Simulation summary

## near-interfacial O_i defect in an a-Hf0.5Zr0.5O2/a-SiO2 stack, 4.0 Å into the amorphous Hf0.5Zr0.5O2 from interface 1, bonded to 3 Hf + 1 O at charge +2, bonded to 1 Hf + 1 Si at charge -2
HSE06 results
remark: one site in one model; a metastable level; includes a wider rearrangement of the stack; the defect moves or rebonds away from this site; not converged with the cell's size; its depth differs with its charge; this method missed its lab check; includes rebonding
mass-weighted displacement ΔQ between charge states 0 and -1: 30.9 amu^½ Å

## beta-Si3N4, Si–H complex (Si_N–H_i), on the N site with 3 Si neighbours at a mean 1.74 Å, net spin 0 μB at charge +2 and 1 μB at charge +1, in a metastable form at charge +2
HSE06 results
remark: one charge is never the lowest (negative U); the pair isn't bound at some charges
mass-weighted displacement ΔQ between charge states +2 and +1: 2.90 amu^½ Å
largest atomic displacement between the +2 and +1 charge states: 0.37 Å

## wurtzite GaN (P63mc), B–Li complex (B_Ga–Li_Ga), net spin 1 μB at charge +1 and 0 μB at charge 0, in a metastable form at charge +1
HSE06 results
remark: the same atoms are lower as another defect
mass-weighted displacement ΔQ between charge states +1 and 0: 1.76 amu^½ Å
largest atomic displacement between the +1 and 0 charge states: 0.20 Å

## theta-Al2O3, vacancy on the Al sublattice (V_Al), on the Al site with 4 O neighbours at a mean 1.77 Å, net spin 2 μB at charge +1 and 3 μB at charge 0
r2SCAN results
remark: the spin is unsure; one charge would lose its carrier to a band
mass-weighted displacement ΔQ between charge states +1 and 0: 5.69 amu^½ Å
largest atomic displacement between the +1 and 0 charge states: 0.88 Å

## interstitial H in the near-interface region of a pseudomorphic In0.5Ga0.5P/GaAs(001) heterostructure, 4.2 Å into the GaAs from interface 1, bonded to 1 As + 1 Ga at charge +1, bonded to 1 Ga at charge -1
HSE06 results
remark: one site in one model; its depth differs with its charge; this method missed its lab check; includes rebonding
mass-weighted displacement ΔQ between charge states +1 and -1: 10.3 amu^½ Å

## diamond (C), Se on a lattice site (Se_C), net spin 0 μB at charge 0 and 1 μB at charge -1, in a metastable form at charge 0
DD-r²SCAN results
mass-weighted displacement ΔQ between charge states 0 and -1: 0.73 amu^½ Å
largest atomic displacement between the 0 and -1 charge states: 0.08 Å

## near-interfacial As vacancy in the Al2O3/GaAs(001) heterostructure (Ga-terminated substrate), 4.7 Å into the GaAs from interface 1, the upper cation-terminated (001) face of GaAs against Al2O3, at a site bonded to 4 Ga
HSE06 results
remark: one site in one model; one charge is only metastable; a nearby site is lower; a lower state of another sort isn't counted; this method missed its lab check
mass-weighted displacement ΔQ between charge states +3 and +1: 14.6 amu^½ Å

## interstitial O near the interface of Al2O3 on cation-terminated In0.5Ga0.5As(001), 6.0 Å into the In0.5Ga0.5As from interface 2, the lower cation-terminated (001) face of In0.5Ga0.5As against Al2O3, bonded to 1 As + 1 Ga + 1 In at charge +2, bonded to 2 Ga + 2 In at charge -2
HSE06 results
remark: one site in one model; its depth differs with its charge; this method missed its lab check; includes rebonding
mass-weighted displacement ΔQ between charge states +2 and 0: 26.3 amu^½ Å